Sr2FeScO5 (Cmc2_1) / r2SCAN+U shifted to the HSE06 gap / onset of direct absorption at 1 per μm: 4.36 eV / theoretical onset above band gap: 0.16 eV / onset of direct absorption at 10 per μm: 4.70 eV / direct absorption at 589 nm: 0.00 per μm / efficiency of an ideal solar cell 0.5 μm thick by direct absorption: 0.0 %
Li2PoO3 (Cmme) / r2SCAN shifted to the HSE06 gap + SOC / onset of direct absorption at 1 per μm: 3.97 eV / theoretical onset above band gap: 0.05 eV / onset of direct absorption at 10 per μm: 4.24 eV / direct absorption at 589 nm: 0.00 per μm / efficiency of an ideal solar cell 0.5 μm thick by direct absorption: 0.0 %
Na4Sc3AsS8 (R-3m) / r2SCAN shifted to the HSE06 gap / onset of direct absorption at 1 per μm: 3.08 eV / theoretical onset above band gap: 0.43 eV / onset of direct absorption at 10 per μm: 3.15 eV / direct absorption at 589 nm: 0.00 per μm / efficiency of an ideal solar cell 0.5 μm thick by direct absorption: 3.3 %
KNa2AcBr6 (R3) / r2SCAN+rVV10 shifted to the HSE06 gap / onset of direct absorption at 1 per μm: 5.74 eV / theoretical onset above band gap: 0.03 eV / onset of direct absorption at 10 per μm: 6.21 eV / direct absorption at 589 nm: 0.00 per μm / efficiency of an ideal solar cell 0.5 μm thick by direct absorption: 0.0 %